Calculations on a surface Ru atom (bonded to 4 H and 9 Ru; 0.1 Å above the adsorbate-free surface's top heavy atom) beside reacted Br2 (split into 2 × Br (on Ru)) on Ru(0001), with a full layer of H in fcc hollows (coverage 0.99 per nm²) with PBEsol ΔSCF on r2SCAN+rVV10 geometries (remark: other products may be lower) yield a core-level Ru 3d5/2 binding energy (from the Fermi level, calibrated to one measured line) of 279.90 eV and a core-level Ru 3d5/2 binding-energy shift (relative to the substrate's own line) of -0.09 eV.
With RPBE ΔSCF on r2SCAN+rVV10 geometries, we obtain for a surface Ru atom (bonded to 6 Al and 4 Ru, and to Zn of the adsorbate; level with the adsorbate-free surface's top heavy atom; one of 2 alike) beside reacted ZnEt2 (split into C2H5Zn (on Ru) and C2H5 (on Ru)) on pristine RuAl(110) (coverage 1.00 per nm²) (remark: its lab check passed, but had no case like this; its calibration, in a metal, may not carry over; other products may be lower) a core-level Ru 3d5/2 binding energy (from the Fermi level, calibrated to one measured line) of 278.56 eV.